Computed values

GAM predicts that neutral hydrogen at an interstitial site in La$_6$UO$_{12}$ (#148) (38-atom cell, from the pure elements) (remark: doubtful: it includes the strain energy of another functional's geometry) has a formation energy of -0.1 eV.
r2SCAN predicts that a neutral aluminum vacancy defect (next to 1 Al) in Ca$_5$Al$_4$ (#12) (36-atom cell, Al-rich) has a formation energy of 0.8 eV.
vdW-DF-cx predicts that a neutral antimony-on-aluminum antisite (site 2 of 2) in ordered Ga$_{0.25}$Al$_{0.75}$Sb (#25) (32-atom cell, from the pure elements) (remark: doubtful: it includes the strain energy of another functional's geometry) has a formation energy of 1.9 eV.
optB88-vdW gives a neutral thallium-on-aluminum antisite in NaTl$_2$AlF$_6$ (#225) (40-atom cell, from the pure elements) (remark: doubtful: it includes the strain energy of another functional's geometry) a formation energy of 8.3 eV.
HSE06 predicts that a neutral fluorine vacancy defect in PbCo$_2$F$_6$ (#162) (27-atom cell, from the pure elements) (remark: doubtful: it includes the strain energy of another functional's geometry) has a formation energy of 6.2 eV.
PBEsol predicts that a neutral hafnium vacancy defect (next to 2 Ga, 2 Hf and 10 Zn) in Hf$_2$Zn$_3$Ga (#25) (36-atom cell, from the pure elements) has a formation energy of 2.6 eV.
HSE06 gives a neutral As-on-In antisite (site 4 of 7) in In7PAs4Sb2 (P1) (28-atom cell, from the pure elements) (remark: doubtful: it includes the strain energy of another functional's geometry) a formation energy of 2.0 eV.
PBEsol gives a neutral Ga vacancy (3-fold site) in La2Cu3Ga6 (P31m) (33-atom cell, from the pure elements) a formation energy of 2.0 eV.